crystal  symmetry  system  method  remark  RI  birefringence  measured
α-Bi2O2(SeO3)  Aem2  -  HSE  of the electrons alone, at long wavelengths  2.06  0.131  -
AgI  F-43m  on the r2SCAN+rVV10 structure  GGA-PBEsol  on the structure from r²SCAN+rVV10, of the electrons alone, at long wavelengths  2.34  0.000  refractive index 2.22 (sphalerite, at 589 nm); AgI (iodyrite, P63mc): size of the birefringence 0.01 (single crystal, at 589 nm)
columbite-type MgNb₂O₆  -  -  r2SCAN+D3  of the electrons alone, at long wavelengths  2.14  0.201  -
Li3BO3  P21/c  -  RPBE  of the electrons alone, at long wavelengths  1.61  0.0830  -
dolomite CaMg(CO₃)₂  R-3  -  r2SCAN0  of the electrons alone, at long wavelengths  1.59  0.154  refractive index 1.62 (dolomite, single average value for birefringent mineral powder), size of the birefringence 0.18 (dolomite, single crystal)
Ba1 O11 Ti5  P2₁/c  -  r2SCAN0  of the electrons alone, at long wavelengths  2.15  0.0652  -
rocksalt RbI  Fm-3m  -  RPBE  of the electrons alone, at long wavelengths  1.58  0.000  refractive index 1.615 (at 2000 nm)
CsCl-type CsBr  Pm-3m  on the r2SCAN+rVV10 structure  r²SCAN  of the electrons alone, at long wavelengths  1.72  0.000  refractive index 1.66 (typical value)